Computed values

In3GaS4Te2 (space group Cm), neutral In vacancy (site 3 of 3), 30-atom cell, from the pure elements / GGA-PBEsol / formation energy: 1.74 eV